Q: What does MGGAC give for rhombohedral YNaSSe (R3m, no. 160)?
A: The electron effective mass is 0.56 electron masses.